{"compound": "BaPt5", "space_group": "P6/mmm", "method": "r2SCAN", "energy of formation [eV/atom]": -0.57}
{"compound": "monoclinic dibarium trisilicate (Ba2Si3O8)", "space_group": "P21/c, monoclinic", "system": "(100) face", "method": "r2SCAN", "surface energy [J/m2]": 0.77}
{"compound": "monoclinic Li2HfSe3", "space_group": "C2/m, monoclinic", "method": "HSE06", "computed least direct gap [eV]": 2.10, "computed band gap with spin-orbit coupling [eV]": 1.85}
{"compound": "monoclinic ZnAl2Te2Se2", "space_group": "C2, monoclinic", "system": "(110) face", "method": "r2SCAN+rVV10", "surface energy [J/m2]": 0.56}
{"compound": "orthorhombic Zn2Be2Se3S", "space_group": "Pmn21, orthorhombic", "method": "HSE06", "complexity factor of the holes in HSE06": 1.0, "hole mass in HSE06, in the lightest direction [mₑ]": 0.37, "hole mass in HSE06, in the heaviest direction [mₑ]": 1.30, "least vertical distance from the holes' band to the next, near its edge, in HSE06 [eV]": 0.10, "assured complexity factor of the holes in HSE06": 1.0, "assured density-of-states mass of the holes in HSE06 [mₑ]": 0.64}
{"compound": "orthorhombic Nb7O8", "space_group": "Cmmm, orthorhombic", "system": "(010) face", "method": "r2SCAN", "work function [eV]": 3.04}
{"compound": "C14 MoBe2", "space_group": "P63/mmc", "method": "r2SCAN", "density [g/cm³]": 6.09, "energy above competing phases [meV/atom]": -108, "cohesive energy [eV/atom]": 4.74, "states at Fermi level [per eV per atom]": 0.31, "observed": "density 6.058 g/cm³ (X-ray density)"}
{"compound": "GaTaW11Se6S18", "space_group": "P63/mcm", "method": "r2SCAN+rVV10", "energy of formation [eV/atom]": -0.82}
{"compound": "Cs12LiAg5BiTa5Te24", "space_group": "F222", "method": "r2SCAN", "shear modulus [GPa]": 6, "Young's modulus [GPa]": 15}
{"compound": "monoclinic ferric oxide (Fe2O3)", "space_group": "C2/m, monoclinic", "method": "r2SCAN+U", "remark": "with most of the surface rearranged", "mean surface energy of the equilibrium shape [J/m²]": 0.83, "share of the equilibrium shape on its main form of face [%]": 53, "flatness of the equilibrium shape": 1.56, "elongation of the equilibrium shape": 1.06, "sphericity of the equilibrium shape": 0.80, "formation energy of a 5 nm particle [eV per atom]": -1.571, "observed": "Fe2O3 (R-3c): mean surface energy 1.35 J/m² (300 K)"}
{"compound": "Cu5Ge", "space_group": "C2/m", "method": "r2SCAN", "energy of formation [eV/atom]": 0.02}
{"compound": "hexagonal Cu3Se2S", "space_group": "P63/mmc, hexagonal", "method": "r2SCAN+rVV10", "volume [Å³/atom]": 18.4}